DFT results

Q: What does optB86b-vdW give for ordered Zr0.25Ti0.75B (Pmm2, orthorhombic)?
A: The calculated band gap is 0.0 eV.

Q: What does evGW@r2SCAN give for InB3N4 (Cm)?
A: The calculated band gap is 1.9 eV.

Task: estimate the HSE12+SOC result for TaSi2C3 (P63mc, hexagonal).
Answer: calculated band gap 0.0 eV

Q: What does HSEsol give for BiVO4 (I41/a) (on the lattice of YVO4)?
A: The calculated band gap is 2.9 eV.

Task: estimate the PBEsol+DMFT result for TiGeN2O (Cc, monoclinic).
Answer: calculated band gap 3.7 eV

Q: What does hybrid DFT (HSE06) give for Y3PSe2 (C2/m, monoclinic)?
A: The calculated band gap is 0.0 eV.

Q: What does DFT (r2SCAN) give for Sr2PtCu (R3m) (on the lattice of Sr2NiCu)?
A: The calculated band gap is 0.0 eV.

Task: estimate the DD-r2SCANH result for NaBrF2 (P63/mmc, hexagonal) (uniaxially strained by -1% along [0001]).
Answer: calculated band gap 5.7 eV

Task: estimate the DD-PBE0+SOC result for alpha-BaHfP2O8 (uniaxially strained by -1.5% along [001]).
Answer: calculated band gap 8.6 eV

Q: What does hybrid DFT (HSE06) give for 3C-aluminum nitride?
A: The calculated band gap is 4.6 eV.
Experiment gives it a band gap of 5.34 eV (zincblende).

Q: What does hybrid DFT (HSE06) give for Zr2WRh (P4/mmm, tetragonal)?
A: The calculated band gap is 0.0 eV.

Task: estimate the HISS result for Hf2ZrGa3Al6 (Fmmm, orthorhombic).
Answer: calculated band gap 0.0 eV

Task: estimate the hybrid DFT (HSE06) result for ordered Ta0.5Nb0.5N (P-6, hexagonal) (fixed TaWN2 cell).
Answer: calculated band gap 0.0 eV

Q: What does hybrid DFT (HSE06) give for BaScCu2Ge2 (P-3m1, trigonal) (fixed BaYCu2Ge2 cell)?
A: The calculated band gap is 0.0 eV.

Task: estimate the WC result for Mg2NiAl3 (P63/mmc).
Answer: calculated band gap 0.0 eV

Task: estimate the DFT-PBEsol result for Al2BP3 (P3m1, trigonal) (uniaxial ε_[0001] = +3%, ε_⊥ = 0).
Answer: calculated band gap 0.7 eV

Task: estimate the r2SCAN+rVV10 result for HfSn2S4Se2 (Cm, monoclinic) (+2.4% isotropic strain within the (001) plane).
Answer: calculated band gap 0.6 eV

Task: estimate the hybrid DFT (HSE06) result for K2NiF4-type barium orthostannate (uniaxial ε_[110] = +2%, ε_⊥ = 0).
Answer: calculated band gap 4.2 eV

Task: estimate the r2SCAN+D3(BJ)-ATM+SOC result for Ga2TaAsO8 (Cmmm) (-3.6% biaxial strain in the (010) plane, other dimensions held).
Answer: calculated band gap 2.3 eV

Q: What does HISS give for Ti2CoN (Cmcm, orthorhombic)?
A: The calculated band gap is 0.0 eV.

Task: estimate the hybrid DFT (HSE06) result for Ba2HfOS3 (Immm, orthorhombic).
Answer: calculated band gap 2.6 eV

Task: estimate the HSE12s result for W6PtAl (Pm-3, cubic).
Answer: calculated band gap 0.0 eV

Q: What does hybrid DFT (HSE06) give for ordered Ta2Mo0.5W0.5 (Cmmm, orthorhombic)?
A: The calculated band gap is 0.0 eV.

Q: What does hybrid DFT (HSE06) give for KTaAs2 (I-42d, tetragonal)?
A: The calculated band gap is 1.1 eV.

Q: What does GW (G0W0@HSE06) give for CaClI (C2/m) (+3% uniaxial strain along [001]) (remark: doubtful: the step to a band edge, which was taken from another method's bands, may not hold here)?
A: The calculated band gap is 6.5 eV.

Task: estimate the DFT-PBEsol result for manganese niobate (C2/m, monoclinic).
Answer: calculated band gap 0.9 eV

Task: estimate the hybrid DFT (HSE06) result for NbWAlCu (Pmm2) (on the lattice of NbWIrCu).
Answer: calculated band gap 0.0 eV

Task: estimate the hybrid DFT (HSE06) result for CuIn2 (P4/nmm, tetragonal) (fixed AuIn2 cell).
Answer: calculated band gap 0.0 eV

Q: What does hybrid DFT (HSE06) give for Sc6RuP2 (P-62m, hexagonal)?
A: The calculated band gap is 0.0 eV.

Task: estimate the TM result for ordered Zr2In0.5Ga0.5 (I422, tetragonal).
Answer: calculated band gap 0.0 eV

Task: estimate the hybrid DFT (HSE06) result for Zr3GeO8 (I-42m, tetragonal) (+2% isotropic strain within the (110) plane).
Answer: calculated band gap 5.5 eV

Task: estimate the hybrid DFT (HSE06) result for zinc-blende boron nitride.
Answer: calculated band gap 5.9 eV
As measured, it has a band gap of 6.4 eV (zincblende, 300 K, indirect).